{"compound": "rhombohedral ordered Hf0.8Ti0.2C", "space_group": "No. 166", "system": "same cell size and shape as Ta4TiC5", "method": "r²SCAN", "density of states within about 0.2 eV of the Fermi level [states/eV per atom]": 0.127}
{"compound": "rhombohedral AlGa4N2As3", "space_group": "No. 160", "system": "under 10 GPa pressure", "method": "LDA", "density of states within about 0.2 eV of the Fermi level [states/eV per atom]": 0.075}
{"compound": "tetragonal SnRh6Mo", "space_group": "No. 123", "system": "(001) biaxial strain, ε = -1%", "method": "MGGAC", "density of states within about 0.2 eV of the Fermi level [states/eV per atom]": 0.571}
{"compound": "TaNbMn", "space_group": "Imma", "method": "r²SCAN", "density of states within about 0.2 eV of the Fermi level [states/eV per atom]": 0.734, "spin polarisation near the Fermi level [%]": 33.06, "largest spin moment on one atom [μB]": 1.735}
{"compound": "rhombohedral Nb3Sb2", "space_group": "No. 166", "system": "under 2 GPa pressure", "method": "r2SCAN+D3(BJ)-ATM", "density of states within about 0.2 eV of the Fermi level [states/eV per atom]": 0.656}
{"compound": "LaNiRhSn2", "space_group": "P4/nmm", "system": "-4.5% biaxial strain in the (001) plane", "method": "PBEsol", "remark": "doubtful", "density of states within about 0.2 eV of the Fermi level [states/eV per atom]": 0.560}
{"compound": "cubic Bi2SnHg", "space_group": "No. 225", "method": "r²SCAN", "remark": "doubtful", "density of states within about 0.2 eV of the Fermi level [states/eV per atom]": 0.638, "mean Fermi velocity [10⁵ m/s]": 8.574}
{"compound": "ZrCo3Ge4", "space_group": "Pm", "method": "vdW-DF2", "density of states within about 0.2 eV of the Fermi level [states/eV per atom]": 0.638}